According to HSE06, HfZrCSi (space group P4/mmm) (remark: doubtful: it includes the strain energy of another functional's geometry) has a formation energy of -0.46 eV per atom.
At the HSE06 level, BaIrAl2In2 (space group Pmc2_1) shows a formation energy of -0.49 eV per atom.
At the r²SCAN level, stannite Ag2CdGeSe4 shows a formation energy of -0.37 eV per atom.
At the LDA level, PdAg8 (space group I4/mmm) (remark: doubtful: it includes the strain energy of another functional's geometry) shows a formation energy of 0.01 eV per atom.
According to HSE06, RbLiSnF6 (space group P312) has a formation energy of -2.86 eV per atom.
According to SevenNet-0 (machine-learned potential), La2ZnPtO6 (space group R-3) has a formation energy of -2.24 eV per atom.
According to HSE06, ordered LiIn2BiSe1.5S0.5 (space group C2) has a formation energy of -0.63 eV per atom.
According to r²SCAN, La2Lu2Co2Sn5 (space group Cm) has a formation energy of -0.53 eV per atom.
At the vdW-DF-cx level, MoRu (space group C2) (remark: doubtful: it includes the strain energy of another functional's geometry) shows a formation energy of 0.07 eV per atom.
According to r²SCAN+rVV10, La5CoAu2 (space group Pbam) has a formation energy of -0.47 eV per atom.
At the r²SCAN level, Zr2GaC (space group R3m) shows a formation energy of -0.83 eV per atom.
At the MS-PBEl level, Sc8BiSbSe6 (space group Cmmm) (remark: doubtful: it includes the strain energy of another functional's geometry) shows a formation energy of -1.36 eV per atom.
At the SevenNet-l3i5 (machine-learned potential) level, Mg5Ga4Al4 (space group I4/m) shows a formation energy of -0.08 eV per atom.
According to PBEsol, ordered Rb0.5Li0.5Br (space group P4/nmm) has a formation energy of -1.76 eV per atom.
According to HSE06, Sb4SiSe8 (space group F-43m) has a formation energy of -0.29 eV per atom.
According to WC, BaSrSH2 (space group C2/m) has a formation energy of -1.33 eV per atom.
At the r²SCAN level, Zr2TiPd2Ni2As4 (space group Pm) shows a formation energy of -0.87 eV per atom.
At the PBEsol level, Cu2GeSeTe2 (space group Imm2) shows a formation energy of -0.11 eV per atom.
At the HSE06 level, Pt5Zn (space group P4/mmm) (remark: doubtful: it includes the strain energy of another functional's geometry) shows a formation energy of -0.24 eV per atom.
According to BEEF-vdW, Ti5MnPt6 (space group Immm) (remark: doubtful: it includes the strain energy of another functional's geometry) has a formation energy of -0.79 eV per atom.
According to r²SCAN, CaMnOS (space group Cmc21) (remark: not the ground state) has a formation energy of -2.19 eV per atom.
At the PBEsol level, Ta4Nb2V (space group P21/m) shows a formation energy of 0.03 eV per atom.
According to r²SCAN+rVV10+SOC, TiPtSe4 (space group C2/m) (remark: doubtful: it includes the strain energy of another functional's geometry) has a formation energy of -0.83 eV per atom.
At the PET-OMat-S (machine-learned potential) level, Ba2Au4ZnGe3 (space group P-4m2) shows a formation energy of -0.52 eV per atom.